Simulation summary

When Ga2 La1 Pt2 in P4/nmm is calculated with AM05, the DOS within ~0.4 eV of EF is 0.662 states/eV per atom.

When Ti3Pb in Pm-3n is calculated with HSE03 (remark: doubtful: the cells may be in different spin or electronic states, so their differences needn't come from the stated change), the DOS within ~0.4 eV of EF is 0.495 states/eV per atom.